Computed values

1. AlAs (F-43m) with Mg on 6.25% of the Al sites (1.4×10²¹ cm⁻³), periodic array of neutral dopants, at the undoped r2SCAN lattice, no spin-orbit coupling: r²SCAN (remark: the same calculation in HSE06 missed its lab check) optical effective mass m*_opt (undoped host, rigid bands, same hole concentration) 0.578 mₑ, unscreened intraband plasma energy ħω_p of the dopant-free host with the Fermi level rigidly shifted to the same hole density 1.80 eV
2. germanium-doped GaP (F-43m) with a dopant concentration of 7.7×10²⁰ atoms/cm³ (3.12% of the phosphorus replaced), periodic neutral impurities, r2SCAN lattice of the undoped host, spin-orbit coupling neglected: TASK on r²SCAN geometries (remark: the same calculation in HSE06 missed its lab check) optical effective mass m*_opt (undoped host, rigid bands, same hole concentration) 0.436 mₑ, unscreened intraband plasma energy ħω_p of the dopant-free host with the Fermi level rigidly shifted to the same hole density 1.56 eV
3. cubic diamond (Fd-3m) with 1.56% substitution of C by Sb (dopant density 2.8×10²¹ cm⁻³), periodic neutral impurities, r2SCAN lattice of the undoped host, spin-orbit coupling neglected: r²SCAN (remark: the same calculation in HSE06 missed its lab check) optical effective mass of the undoped host in the rigid-band approximation at the same electron concentration 0.431 mₑ, unscreened plasma energy of the undoped host in the rigid-band approximation at the same electron concentration 2.98 eV